## Sm$_{3}$Mn$_{4}$Sn$_{4}$ in Immm
r2SCAN results
Mn–Sn nearest-neighbor distance: 2.74 Å
Sm–Sn nearest-neighbor distance: 3.22 Å

## Pr$_{2}$NCl$_{3}$ in Ibam
r2SCAN results
Pr–N nearest-neighbor distance: 2.35 Å
Pr–Cl nearest-neighbor distance: 2.87 Å

## Nb6NiCu in I4/mmm
r2SCAN results
Nb–Cu nearest-neighbor distance: 2.74 Å
Nb–Ni nearest-neighbor distance: 2.74 Å
nearest-neighbour spacing d(Nb–Nb): 2.80 Å

## V$_{2}$Mn$_{3}$Ru$_{3}$ in R3m
r2SCAN results
Mn–Ru nearest-neighbor distance: 2.56 Å
V–Ru nearest-neighbor distance: 2.57 Å
nearest-neighbour spacing d(Mn–Mn): 2.58 Å

## K$_{3}$Pu$_{3}$VS$_{8}$ in R$\bar{3}$m
r2SCAN+rVV10 results
V–S nearest-neighbor distance: 2.52 Å
Pu–S nearest-neighbor distance: 2.75 Å
K–S nearest-neighbor distance: 3.13 Å

## Sc$_{5}$Zr in Amm2
r2SCAN results
Sc–Zr nearest-neighbor distance: 3.22 Å
nearest-neighbour spacing d(Sc–Sc): 3.23 Å

## Y$_{2}$RhZn$_{2}$ in C2/c
r2SCAN results
Rh–Zn nearest-neighbor distance: 2.59 Å
Y–Rh nearest-neighbor distance: 2.89 Å

## Ga$_{3}$I$_{2}$Br in Cmcm
r2SCAN+rVV10 results
nearest-neighbour spacing d(Ga–Ga): 2.44 Å
Ga–Br nearest-neighbor distance: 2.58 Å
Ga–I nearest-neighbor distance: 2.71 Å

## BaAgNpO$_{5}$ in C2/c
r2SCAN results
Np–O nearest-neighbor distance: 1.89 Å
Ag–O nearest-neighbor distance: 2.17 Å
Ba–O nearest-neighbor distance: 2.67 Å

## KTlGeO$_{4}$ in P2$_{1}$/m
r2SCAN results
Ge–O nearest-neighbor distance: 1.74 Å
Tl–O nearest-neighbor distance: 2.24 Å
K–O nearest-neighbor distance: 2.58 Å

## CaScPd in P4/nmm
r2SCAN results
Sc–Pd nearest-neighbor distance: 2.73 Å
Ca–Pd nearest-neighbor distance: 3.20 Å

## SrCu2Si in Pmmn
r2SCAN results
nearest-neighbour spacing d(Cu–Cu): 2.43 Å
Cu–Si nearest-neighbor distance: 2.45 Å
Sr–Cu nearest-neighbor distance: 3.02 Å